We ran LDA on Ga₂SrTe₄ (space group Cccm, #66) and found that its formation energy from the elements is -0.72 eV/atom.
We ran r2SCAN on Ag₃As₂O₈Sc (space group C2/m, #12) (pressure: 6 GPa) and found that its lowest zone-centre optic mode frequency (negative when imaginary) is -53.95 cm⁻¹.
When CoCu₂ (space group P6̄2m, #189) (lattice fixed to that of CoAl₂) is calculated with HSE06, the net spin moment is 0.66 μB per atom.
When Rb2PdHg2Cl8 (space group C2/m) is calculated with PBEsol, the average electronic part of the relative permittivity is 3.486 and the static refractive index n(0) averaged over directions is 1.867.
We ran PET-OMAD-S (machine-learned potential) on AlBIn₂Sb₄ (space group Amm2, #38) and found that its Debye temperature from elastic constants is 229.6 K.
When OSc₃Sn (space group Pm3̄m, #221) is calculated with WC, the atomic volume is 17.1 Å^3/atom.
We ran PBEsol on Ni3Sb (space group P63/mmc) and found that its density of electronic states g(E) within roughly 0.4 eV on either side of the Fermi level is 0.801 states/eV per atom and its highest phonon frequency at q = 0 for the cell used in the calculation is 265.1 cm⁻¹.
When Cl₆PtS₂ (space group P1̄, #2) (pressure: 4 GPa) is calculated with rVV10, the atomic volume is 21.8 Å^3/atom.
We ran PET-OMAD-S (machine-learned potential) on Ag₄InLa (space group Cmmm, #65) (remark: without LO-TO splitting) and found that its highest Γ-point phonon frequency is 202 cm⁻¹.
When Cl₆GaMgTl (space group P312, #149) is calculated with HSE06, the formation energy from the elements is -1.45 eV/atom.
When zinc-blende CdTe (space group F-43m) (+2% biaxial strain in the (111) plane) is calculated with HSE06, the computed minimum vertical band gap is 1.334 eV. Experimentally, unstrained CdTe (zincblende, F-43m) has a band gap of 1.43 eV (298 K).
We ran r2SCAN on La2Y2O4TeSe (space group Amm2) (+2% biaxial strain in the (001) plane, other dimensions held) and found that its strain-induced change in total energy is 10.36 meV/atom and its avg. in-plane stress (+ = tension) is 3.959 GPa.